Simulation summary

VMn2Rh in P4/mmm by r2SCAN -> colour CIELAB (L*) 76, colour CIELAB (a*) -1, colour CIELAB (b*) -3, colour CIELAB (C*) 3
cubic Ra2BiIrO6 in #225 by r2SCAN -> interband ε2 (3 eV) 7.9, interband ε2 (5 eV) 3.5
orthorhombic La2Ni4In3 in #64 by r2SCAN -> absorption of a small sphere in water (400 to 700 nm) 15 μm²/μm³, absorption of a small sphere in water (700 to 1350 nm) 6.4 μm²/μm³
monoclinic Al2TiCl8 in #14 by r2SCAN+U+rVV10 -> magnetic moment 0.00 μB per atom
orthorhombic ZnSi2P3 in #44 by r2SCAN -> resistivity times mean free path along worst axis 237 ×10⁻¹⁶ Ω m²
trigonal La3ZnGa2 in #164 by r2SCAN -> interband ε2 (0.5 eV) 41, interband ε2 (0.75 eV) 27, interband ε2 (1 eV) 39, interband ε2 (1.25 eV) 40, interband ε2 (1.5 eV) 36, interband ε2 (2 eV) 26
trigonal TlAgZnF6 in #163 by r2SCAN shifted to the HSE06 gap -> refractive index at long wavelengths 1.65, electronic permittivity 2.72, refractive index at 589 nm 1.71, birefringence at long wavelengths 0.038, birefringence at 589 nm 0.038, onset of direct absorption at 1 per μm 2.61 eV
BaGaH4I in C2/m by r2SCAN -> electron effective mass 0.66 electron masses